Calculated properties

formula & symmetry & method & remark & result \\
\hline
KLiSe & P4/nmm & DFT (r2SCAN) & - & reaction energy for loss of selenium as a solid 4.18 eV/atom; mass of selenium liberated in step 1 relative to initial sample mass 31.6 % \\
Cs$_{2}$Zn$_{3}$Se$_{4}$ & Ibam & DFT (r2SCAN) & - & reaction energy for loss of selenium as a solid 1.86 eV/atom; mass of selenium liberated in step 1 relative to initial sample mass 20.3 % \\
YInSe$_{2}$ & R$\bar{3}$m & r2SCAN+rVV10 & the crystal is unstable & reaction energy for loss of selenium as a solid 1.04 eV/atom \\
Tl$_{2}$HfSe$_{3}$ & P2$_{1}$/m & r2SCAN+rVV10 & - & reaction energy for loss of selenium as a solid 1.53 eV/atom; mass of selenium liberated in step 1 relative to initial sample mass 9.6 % \\